## Cmcm ZrSi2 (010) deposited on Pmc21 AlGaN2 (100) [wurtzite (11-20)]
r2SCAN+rVV10 with HSE06 band edges results
remark: this method failed a lab check: a barrier's change between two metals on one substrate
electron barrier: 1.42 eV
hole barrier: 2.97 eV

## Rh (001)/LaPO4 (010)
r2SCAN+rVV10 with HSE06 band edges results
electron barrier: 4.06 eV

## Pm-3m NiAl(110) on C2/m Ga2O3(100)
r2SCAN+rVV10 with HSE06 band edges results
remark: this method failed a lab check: a barrier's change between two metals on one substrate
electron barrier: 0.0926 eV
hole barrier: 4.08 eV

## P63/mmc V2AlC (0001) deposited on P63/mmc BN (0001)
r2SCAN+rVV10 with HSE06 band edges results
remark: this method failed a lab check: a barrier's change between two metals on one substrate
electron barrier: 1.87 eV
hole barrier: 3.64 eV

## P-31m Ta2N (0001) deposited on 4H SiC (10-10), coincidence cell 2
r2SCAN+rVV10 with HSE06 band edges results
remark: this method failed a lab check: a barrier's change between two metals on one substrate
electron barrier: 1.33 eV
hole barrier: 1.81 eV

## P-6m2 TaN (10-10) deposited on P42/mnm TiO2 (100)
r2SCAN+rVV10 with HSE06 band edges results
remark: this method failed a lab check: a barrier's change between two metals on one substrate
electron barrier: 1.05 eV
hole barrier: 2.32 eV

## Im-3m Fe(110) on F-43m CuI(110)
r2SCAN+rVV10 with HSE06 band edges results
remark: this method failed a lab check: a barrier's change between two metals on one substrate
electron barrier: 1.10 eV
hole barrier: 1.46 eV

## Au (001)/Sr-terminated SrHfO3 (101)
r2SCAN+rVV10 with HSE06 band edges results
electron barrier: 3.14 eV

## Fm-3m Al (100) deposited on Pnma SrSnO3 (010)
r2SCAN+rVV10 with HSE06 band edges results
remark: this method failed a lab check: a barrier's change between two metals on one substrate
electron barrier: -0.0656 eV
hole barrier: 3.64 eV

## Im-3m Fe (111) deposited on R-3m CdCl2 (0001)
r2SCAN+rVV10 with HSE06 band edges results
remark: this method failed a lab check: a barrier's change between two metals on one substrate
electron barrier: 0.0863 eV
hole barrier: 4.78 eV

## Pm-3m PdCu3(100) on R-3m NaN3(01-12)
r2SCAN+rVV10 with HSE06 band edges results
remark: this method failed a lab check: a barrier's change between two metals on one substrate
electron barrier: 2.52 eV
hole barrier: 2.72 eV

## R-3m Bi (01-12) deposited on P63mc MgTe (10-10)
r2SCAN+rVV10 with HSE06 band edges results
remark: this method failed a lab check: a barrier's change between two metals on one substrate
electron barrier: 1.58 eV
hole barrier: 1.53 eV

## Fm-3m Cu(111) on R-3c ScBO3(10-14)
r2SCAN+rVV10 with HSE06 band edges results
remark: this method failed a lab check: a barrier's change between two metals on one substrate
electron barrier: 2.09 eV
hole barrier: 4.23 eV

## I4/mcm TiSb2 (101) deposited on F-43m BP (110)
r2SCAN+rVV10 with HSE06 band edges results
remark: this method failed a lab check: a barrier's change between two metals on one substrate
electron barrier: 1.03 eV
hole barrier: 0.922 eV

## I4/mmm In (101) deposited on Pnma TaVO5 (100)
r2SCAN+rVV10 with HSE06 band edges results
remark: this method failed a lab check: a barrier's change between two metals on one substrate
electron barrier: 0.0129 eV
hole barrier: 3.48 eV

## Fm-3m Au (110) deposited on F-43m InP (110)
r2SCAN+rVV10 with HSE06 band edges results
remark: this method failed a lab check: a barrier's change between two metals on one substrate
electron barrier: 0.387 eV
hole barrier: 0.995 eV
observed: Au on InP: Schottky barrier for electrons 0.52 eV (n-type), Schottky barrier for holes 0.77 eV ((-1-1-1) face, 300 K, p-type, chemically etched surface, photoresponse)

## P63/mmc C (0001) deposited on P-3m1 MgCl2 (0001)
r2SCAN+rVV10 with HSE06 band edges results
remark: this method failed a lab check: a barrier's change between two metals on one substrate
electron barrier: 2.29 eV
hole barrier: 4.71 eV

## Fm-3m HfN(100) on F-43m BeS(100)
r2SCAN+rVV10 with HSE06 band edges results
remark: this method failed a lab check: a barrier's change between two metals on one substrate
electron barrier: 1.07 eV
hole barrier: 3.01 eV

## Cr3Si on ZnS(001)
r2SCAN with HSE06 band edges results
remark: this method failed a lab check: a barrier's change between two contacts on one III–V crystal; this method failed a lab check: a barrier's change between two nitrides or other such compounds on Si or Ge
electron barrier: 0.863 eV
hole barrier: 2.50 eV

## Pnma Co2Si (100) deposited on F-43m BeS (110)
r2SCAN+rVV10 with HSE06 band edges results
remark: this method failed a lab check: a barrier's change between two metals on one substrate
electron barrier: 1.86 eV
hole barrier: 2.22 eV

## P4/nmm ZrS(001) on Fm-3m MgO(100)
r2SCAN+rVV10 with HSE06 band edges results
remark: this method failed a lab check: a barrier's change between two metals on one substrate
electron barrier: 3.51 eV
hole barrier: 3.19 eV

## Pnma Co2Si (100) deposited on F-43m BN (110), coincidence cell 2
r2SCAN+rVV10 with HSE06 band edges results
remark: this method failed a lab check: a barrier's change between two metals on one substrate
electron barrier: 3.16 eV
hole barrier: 2.64 eV

## Pm-3m Ti3AlC (100) deposited on Pbcn AlTaO4 (010)
r2SCAN+rVV10 with HSE06 band edges results
remark: this method failed a lab check: a barrier's change between two metals on one substrate
electron barrier: 0.603 eV
hole barrier: 4.38 eV

## Sr on InGaAs2(001)
r2SCAN with HSE06 band edges results
remark: this method failed a lab check: a barrier's change between two contacts on one III–V crystal; this method failed a lab check: a barrier's change between two nitrides or other such compounds on Si or Ge
electron barrier: -0.670 eV
hole barrier: 1.19 eV

## 1L PbI2 in contact with TiS2
r2SCAN+rVV10 with HSE06 band edges results
remark: this method failed a lab check: a barrier's change between two contacts, against spectra
electron barrier: 1.66 eV
hole barrier: 0.926 eV

## P63/mmc Co (10-10) deposited on Pnma Mg2SiO4 (100)
r2SCAN+rVV10 with HSE06 band edges results
remark: this method failed a lab check: a barrier's change between two metals on one substrate
electron barrier: 2.98 eV
hole barrier: 3.81 eV

## P42/mnm MoO2 (100) deposited on I-42d AgInTe2 (110)
r2SCAN+rVV10 with HSE06 band edges results
remark: this method failed a lab check: a barrier's change between two metals on one substrate
electron barrier: 0.878 eV
hole barrier: -0.0808 eV

## Fm-3m TiN (100) deposited on Fm-3m AgBr (100)
r2SCAN+rVV10 with HSE06 band edges results
remark: this method failed a lab check: a barrier's change between two metals on one substrate
electron barrier: -0.250 eV
hole barrier: 2.19 eV

## Pm-3m TiIr3 (111) deposited on P-31m SrSb2O6 (11-20)
r2SCAN+rVV10 with HSE06 band edges results
remark: this method failed a lab check: a barrier's change between two metals on one substrate
electron barrier: 0.707 eV
hole barrier: 4.15 eV

## P63/mmc NiSb (10-10) deposited on Fm-3m NaCl (100)
r2SCAN+rVV10 with HSE06 band edges results
remark: this method failed a lab check: a barrier's change between two metals on one substrate
electron barrier: 3.77 eV
hole barrier: 2.92 eV

## Fd-3m PrPt2 (110) deposited on F-43m GaAs (110)
r2SCAN+rVV10 with HSE06 band edges results
remark: this method failed a lab check: a barrier's change between two metals on one substrate; 4f levels left out
electron barrier: 0.836 eV
hole barrier: 0.469 eV

## P6/mmm LaGa2 (0001) deposited on P63mc BeO (10-10)
r2SCAN+rVV10 with HSE06 band edges results
remark: this method failed a lab check: a barrier's change between two metals on one substrate
electron barrier: 3.86 eV
hole barrier: 5.74 eV